DFT results

HSE06 run on silicon-I, Bi–Se defect pair (Bi_Si–Se_Si), charge 0, spin 1/2, about C3v symmetry, nucleus: Bi with 3 Si at 2.62 to 2.63 Å and 1 Se at 3.16 Å, part of the defect, 3.86 Å from the atom with the most spin (remark: probably depends on the cell's size; rough, as it's sensitive to the k-mesh; the isotropic part lacks core polarization) finished: ²⁰⁹Bi isotropic hyperfine coupling constant A_iso = 235 MHz, b for ²⁰⁹Bi (A∥ = a + 2b) = 1.62 MHz